r²SCAN run on Hg2Ca (Fd-3m), no spin finished: volume = 25.3 Å³/atom
optB86b-vdW run on Fr2PtTe2 (Immm) finished: D_calc = 7.67 g/cc, decomposition energy ΔEd (compound minus competing phases) = -41 meV/atom
r²SCAN+U run on Fe3F8·2H2O (C2/m) finished: calculated Eg^dir = 0.76 eV
GGA-PBE run on FeMnVSi (F-43m) finished: E_form = -0.54 eV per atom
r²SCAN run on Mo2Si2N5 (R3m) finished: D_calc = 5.60 g/cc, decomposition energy ΔEd (compound minus competing phases) = 30 meV/atom, cohesive energy (E_coh) = 5.89 eV per atom, N(EF) = 0.12 per eV per atom
HSE run on TlNa3F6 (C2/m) finished: calculated Eg^dir = 5.62 eV
r²SCAN run on Tl2HgF6 (F-43m) finished: net magnetic moment μ = 0.00 μ_B/atom
the learned potential PET-OMATPES, at its own relaxed structure and not DFT's run on Ni3MnP (P4/nmm) finished: mean atomic volume of the MLFF-optimized structure = 12.62 Å³/atom, formation energy from a machine learning potential at its own optimized geometries = -0.079 eV per atom, MLIP energy above competing phases (MLIP-relaxed structures) = 391 meV/atom
r²SCAN run on SrAlSbTe4 (Pnma) finished: D_calc = 4.51 g/cc, decomposition energy ΔEd (compound minus competing phases) = 66 meV/atom, cohesive energy (E_coh) = 3.21 eV per atom
r²SCAN run on BOF (Amm2) finished: D_calc = 2.29 g/cc, cohesive energy (E_coh) = 6.00 eV per atom
r²SCAN+rVV10 run on ZrNbTe2I2 (Imm2) finished: largest local moment = 0.69 Bohr magnetons, magnetization = 0.00 T, ferromagnetic stabilization energy relative to the lowest competing magnetic order = -71 meV per magnetic atom
HSEsol run on TlLi5Se3 (Cm) finished: E_form = -1.14 eV per atom